[rev-vdW-DF2] MoH(NH2)Cp2 adsorbed on Mo/N-terminated β-Mo2N(001) (remark: some starts fell apart, so it may be short-lived): adsorbate Mo–H bond length = 1.83 Å, adsorbate Mo–N bond length = 2.17 Å